Computed values

formula  symmetry  system  functional  remark  result
CdGa4Sb4S  Cm  -  r2SCAN+rVV10  -  shear modulus 30 GPa; Young's modulus 77 GPa
AlK₂F₅  P4/mmm  (100) facet  r2SCAN+rVV10  -  surface energy 0.37 J/m2
Co₄Mn₃Si  I4/mmm  (116) facet  r²SCAN  -  surface energy 2.47 J/m2
FeCd₂SbO₆  P2₁/c  -  HSE  -  theoretical least direct gap 3.29 eV; theoretical band gap with spin-orbit coupling 3.29 eV
Sc₃GeS₂  Immm  (103) facet  r²SCAN  -  surface energy 0.72 J/m2
kotulskite (PdTe)  -  (202̄1) facet  GGA-PBEsol  -  work function 4.77 eV
Pd₂Zr  Immm  (001) facet  r2SCAN+rVV10  -  work function 4.59 eV
wurtzite-derived ZnSiN₂  -  -  the Bethe-Salpeter equation for an X-ray absorption spectrum (on r2SCAN's bands)  at one of N's 2 sites  cross-section at the first peak of the N K edge by the Bethe-Salpeter equation 2.38 Mb
InMgY  P6̄2m  -  phonons alone in PBEsol, at 300 K  -  mean free path of electrons at 300 K 21.46 nm
IrAl5  I4/mcm  -  r²SCAN  -  density 5.47 g/cm³; energy above competing phases 10 meV/atom; cohesive energy 4.68 eV/atom; states at Fermi level 0.26 per eV per atom
In₂Mg₃Se₆  C2/m  -  HSE  -  theoretical band gap 1.31 eV
As₂TeSe₂  R3m  -  r²SCAN  -  theoretical least direct gap 0.86 eV
ordered ZnSn₀.₅Si₀.₅P₂  I4̄  -  r²SCAN  -  volume 20.7 Å³/atom
HgAg₂GeSe₂S₂  C2  (100) facet  r2SCAN+rVV10  -  surface energy 0.38 J/m2
ordered Mg₀.₅Zn₀.₅Te  P4̄m2  (112) facet  r2SCAN+rVV10  -  surface energy 0.44 J/m2
NbTi₂La₂RbO₁₀  P4mm  -  r²SCAN  -  density 5.21 g/cm³; energy above competing phases 18 meV/atom; cohesive energy 6.64 eV/atom